First-principles data

With LAK, we obtain for ordered Ag2Te0.5SeS1.5 (space group C2/m, no. 12) (remark: doubtful: the cell and its end members may not have kept one structure) a mixing enthalpy with respect to I4/m Ag4TeSe5 and I4/m Ag4TeS5 of 9.427 meV atom⁻¹.
Calculations on ordered Ag2Te0.5Se0.5S2 (space group Cm, no. 8) with PET-OMat-S (machine-learned potential) (remark: doubtful: the cell and its end members may not have kept one structure) yield a mixing enthalpy with respect to I4/m Ag4TeSe5 and I4/m Ag4TeS5 of 1.957 meV atom⁻¹.